First-principles data

Q: What does DD-PBE0 + transition-state theory with r²SCAN prefactors give for H interstitial in 2:1:2 (In:Ga:Zn) amorphous In-Ga-Zn oxide (mean of the samples) (remark: a learned potential made the glass; the activation energy is too high, to judge by measurements)?
A: The effective activation energy of defect diffusion, charge state +1, 100 to 400 °C is 1.28 eV.

Q: What does RPBE//rev-vdW-DF2 give for the reaction Mo(CH2CHCH2)(Cp)* → Mo(Cp)* + CH2CHCH2* on Mo(111) (remark: the barrier may be too low, as DFT didn't follow the whole path)?
A: The E_a from the adsorbed reactant is 0.50 eV.

Task: estimate the ωB97M-V/C-PCM//B3LYP-D4 with no outer waters result for the aqueous complexation reaction [In(NH3)(H2O)5]3+ + NH3 = [In(NH3)2(H2O)4]3+ + H2O (remark: the same calculation in ωB97M-V/SMD missed its lab check).
Answer: log K for binding at 25 °C 8.2

Q: What does rev-vdW-DF2 give for an ordered monolayer of the sulfonic acid C6H6O3S (R-SO3H → RSO3* + ½ H2, R = phenyl) on bare Cu(111) (remark: this kind of calculation missed its lab check)?
A: The surface density that minimises the energy per adsorbed molecule (3.64, 4.55 and 5.21 compared) is 4.55 molecules/nm².

Q: What does HSE06 give for Co on Pt's site in free-standing monolayer 1T-PtS2 (remark: the defect holds the carrier little better than the perfect sheet does; such values missed their lab check)?
A: The (+/0) thermodynamic transition level above the valence band edge is -0.29 eV, the (+/0) thermodynamic transition level below the conduction band edge is 2.98 eV and the absolute (+1/0) transition level (vacuum level = 0) is -7.30 eV.

Q: What does ωB97M-V//ωB97X-D3(BJ) give for gaseous Pd(hfac)⁻ (anion of: (hexafluoroacetylacetonato)palladium)?
A: The ground state multiplicity M is 1.

Q: What does r²SCAN+rVV10 give for F-substituted β-Si3N4(0001) (6.0 F/nm² and 6.0 NH/nm² before substitution, 0.7 N/nm² removed, 3 F added per N removed) (surface unit cell of 1.50 nm²) (remark: a rebuilt layer, which a real surface needn't reach)?
A: The mean Bader charge of added F bonded to 1 Si is -0.86 e and the d(F-Si), mean for added F bonded to 1 Si is 1.575 angstrom.

Q: What does r²SCAN+rVV10//rev-vdW-DF2 give for the H-precovered Ru(0001) slab (7.5 H atoms/nm²) with adsorbed Ru(acac)3 (1.59 nm² cell, acac: acetylacetonate) (remark: the same calculation in rev-vdW-DF2 missed its lab check on clean surfaces)?
A: The adsorption energy, with more negative values meaning stronger binding is -3.33 eV and the change in adsorption energy relative to the clean surface (positive = weaker binding) is 0.47 eV.